Formula & Symmetry & System & Method & Result & expt. \\
\hline
SrTi$_3$O$_7$ (strontium titanium oxide) & P2$_1$/m & under uniaxial strain of -1% in the [100] direction & HSE06 hybrid DFT & computed smallest direct gap 4.355 eV & - \\
high-pressure orthorhombic iron tetraphosphide & - & - & HSE12 & computed bandgap energy 2.2 eV & FeP4 (monoclinic, P21/c): band gap = 0.32 eV (300 K, thermal gap, twice the resistivity activation energy, resistivity vs temperature) \\
Co$_7$Al intermetallic & Fm$\bar{3}$m & (001) biaxial strain, ε = +0.8% & v2-sregTM & magnetic moment per atom 1.4 μB per atom & - \\
Ru$_6$Al$_5$Si (ruthenium aluminum silicide) & Cmmm & - & HSEsol & volume per atom 13 Å³ per atom & - \\
NaSe (sodium diselenide) & Cmce & - & TASK & conduction-band effective mass 0.71 m₀ & - \\
BaCeAuTe$_3$ (barium cerium gold telluride) & Cmcm & - & TASK & computed bandgap energy 0.0 eV & - \\
C₁₂H₈AgN₅O₃ & C2, #5 & - & r²SCAN+D3(BJ) & lattice parameter along the a axis 27.13 Å; lattice parameter b 6.402 Å; length of lattice vector c 3.566 Å; crystal density 2.032 g/cm3; mean nearest-neighbour distance 1.193 Å; lattice parameter β (conventional cell) 93.68 deg & - \\
RePt$_3$S$_8$ (rhenium platinum sulfide) & C2/m & - & r²SCAN+rVV10 & mean Re-site bond distance (CN = 6) 2.398 Å & - \\